crystal, case, theory, remark, result
"thermal ALD process for MoSi₂ with a MoCl₅ dose, then a SiH₃CH₃ dose, on Mo/Si-terminated tetragonal MoSi₂(110)", "doses: 10 Pa for 2 s then 100 Pa for 10 s, with 5 s purges", a mean-field microkinetic model on optB88-vdW//rev-vdW-DF2 (worse than guessing on published processes), "this model missed its lab check; some by-products' volatility is assumed; saturation is unsure, as dense layers rebuild the surface; no growth of MoSi2, with solid C favoured; that may be false, as this functional puts deposition too far uphill; the amount may depend on the film's assumed reach", net Mo growth per cycle at 300 °C 0.00 atoms/nm²; net Si growth per cycle at 300 °C 0.00 atoms/nm²; net Mo growth per cycle at 400 °C 0.00 atoms/nm²; net Si growth per cycle at 400 °C 0.00 atoms/nm²
"thermal ALD of Mo on Mo(110) from Mo(C6H6)2, then HCOOH", "doses: 10 Pa for 2 s then 100 Pa for 10 s, with 5 s purges", a mean-field microkinetic model on rev-vdW-DF2 (worse than guessing on published processes), "this model missed its lab check; the model has no sink for the precursor's carbon, so any that stays limits growth; saturation is unsure, as dense layers rebuild the surface; self-limited growth, with solid MoO2 favoured; growth that counts as self-limited may still rise with the dose", net Mo growth per cycle at 200 °C 7.7 atoms/nm²
"thermal ALD of Mo5Si3 on Si-terminated Mo5Si3(110) from MoOCl4, then SiH3N(CH3)2", "doses: 10 Pa for 2 s then 100 Pa for 10 s, with 5 s purges", a mean-field microkinetic model on RPBE//rev-vdW-DF2 (worse than guessing on published processes), "this model missed its lab check; saturation is unsure, as dense layers rebuild the surface; etching, with solid SiO2 favoured; that may be false, as this functional puts deposition too far uphill; etching may be this functional's error", net Mo growth per cycle at 200 °C -0.17 atoms/nm²; net Si growth per cycle at 200 °C -0.10 atoms/nm²